- monoclinic (P21/c) ZrO2, clamped to the polar phase's (001) plane at -3% biaxial strain, in its own lowest orientation: LDA (remark: not checked against measurements) calculated E$_{gap}$ 3.61 eV
- Gd–Ti co-doped polar o-phase ZrO$_{2}$ (Pca2_1) with Gd on 12.5% and Ti on 6.25% of cation sites, compensated by vacancies on 3.12% of O sites, fully relaxed Zr$_{26}$Gd$_{4}$Ti$_{2}$O$_{62}$ supercell, one special quasi-random structure: HSE06 on r²SCAN+rVV10 geometries (remark: not checked against measurements; the polar phase is strongly distorted; 4f levels left out) calculated E$_{gap}$ (counting any defect levels) 4.58 eV
- Gd–Si co-doped polar o-phase Hf$_{0.5}$Zr$_{0.5}$O$_{2}$ (Pca2_1) with Gd on 12.5% and Si on 6.25% of cation sites, compensated by vacancies on 3.12% of O sites, fully relaxed Hf$_{13}$Zr$_{13}$Gd$_{4}$Si$_{2}$O$_{62}$ supercell, one special quasi-random structure: HSE06 on r²SCAN+rVV10 geometries (remark: not checked against measurements; a more distorted form of the stress-free polar phase is lower; 4f levels left out) calculated E$_{gap}$ (counting any defect levels) 5.47 eV
- Co:Hf$_{0.5}$Zr$_{0.5}$O$_{2}$ in the antipolar Pbca phase, 6.25 cation% Co, with compensating V_O on 3.12% of O sites, fully relaxed Hf$_{15}$Zr$_{15}$Co$_{2}$O$_{62}$ supercell, one special quasi-random structure: r²SCAN+rVV10 (remark: not checked against measurements) calculated E$_{gap}$ (counting any defect levels) 2.03 eV
- ZrO$_{2}$:Er (Pca2₁, 6.25% cation-site substitution, 1.56% of O sites vacant for charge balance), fully relaxed Zr$_{30}$Er$_{2}$O$_{63}$ supercell, one special quasi-random structure: HSE06 (remark: not checked against measurements; 4f levels left out) calculated E$_{gap}$ (counting any defect levels) 4.91 eV
- HfO$_{2}$:Ca (Pca2₁, 3.12% cation-site substitution, 1.56% of O sites vacant for charge balance), ε = -1% (biaxial), (111) film, Hf$_{31}$CaO$_{63}$ SQS supercell, uniform P reversal, spacer and polar layers trading places: HSE06 on r²SCAN+rVV10 geometries (remark: the band's highest image may be no saddle) calculated E$_{gap}$ (at the transition state) 5.59 eV
- Hf$_{0.5}$Zr$_{0.5}$O$_{2}$:Ga (Pca2₁, 6.25% cation-site substitution, 1.56% of O sites vacant for charge balance), (001) layer under equibiaxial strain of -3%, one Hf$_{15}$Zr$_{15}$Ga$_{2}$O$_{63}$ special quasi-random cell, domain-wall-free polarization reversal through the tetragonal phase: HSE06 on r²SCAN+rVV10 geometries calculated E$_{gap}$ (at the transition state) 5.30 eV
- wurtzite-structure Al$_{0.75}$Sc$_{0.25}$N containing 2.08 at.% calcium and 2.08 at.% hafnium relative to total cations, fully relaxed Al$_{34}$Sc$_{12}$HfCaN$_{48}$ supercell, one special quasi-random structure: HSE06 (remark: this method missed its lab check) calculated E$_{gap}$ (counting any defect levels) 4.72 eV